r2SCAN predicts that Ac2CuO4 (I4/mmm) has a largest site-resolved magnetic moment of 0.50 μ_B, a saturation magnetic polarisation Js of 0.00 T and an energy of the lowest non-ferromagnetic order relative to the ferromagnetic state of -92.8 meV per magnetic atom.
r2SCAN predicts that PdPb2Ge2O7 (#15) has a magnetization M of 0.00 μ_B/atom.
r²SCAN+rVV10 gives Cs2KLiBr4 (P21212) a calculated band gap Eg of 5.01 eV.
r2SCAN predicts that CsCl-type IrLu has an E_hull (compound itself excluded from the hull) of -108 meV per atom.